Calculated properties

Compound; Space group; Case; Functional; Result; experiment
BrCsI2Sn perovskite; P4/mmm, #123; -0.75% (001) biaxial strain; r2SCAN meta-GGA; atomic volume 45 Å³/atom; -
CHf2Sn MAX phase; -; -; DFT (PBE); "lattice parameter a 3.347 Å; cell parameter along the c axis 14.47 Å; calculated density 11.54 g/cc; average nearest-neighbor distance ⟨d_NN⟩ 2.485 Å"; a = 3.32, c = 14.388 Å, density 11.8 g/cm³ (theoretical density from lattice parameters)